Within DSH+SOC, tetragonal NaAlSiSe$_4$ in I-4 is found to have a calculated smallest direct gap of 4.474 eV. Within r2SCAN+D3(BJ), C24H28N2O4 in C2/c is found to have a calculated smallest direct gap of 1.865 eV. monoclinic SiH$_4$ in C2/c (at 8 GPa) was studied in LDA, where its calculated smallest direct gap equals 4.591 eV. rhombohedral ordered Hg$_{0.75}$Zn$_{0.25}$S$_{0.25}$Te$_{0.75}$ in R3m was studied in HSE06, where its calculated smallest direct gap equals 0.501 eV and its reciprocal of the direction-averaged inverse hole effective mass equals 0.218 m_e. monoclinic C$_{14}$H$_{18}$Ag$_2$Cl$_4$P$_2$ in C2/m was studied in r2SCAN+D3(BJ), where its calculated smallest direct gap equals 0.311 eV. Within HSE06, rhombohedral CdZn$_3$GeO$_6$ in R3m is found to have a calculated smallest direct gap of 1.289 eV. Within DSH, Mg2ScVO6 in R3 is found to have a calculated smallest direct gap of 5.005 eV. monoclinic LiLu$_2$NbO$_6$ in P2$_1$/c was studied in EV93, where its calculated smallest direct gap equals 3.837 eV.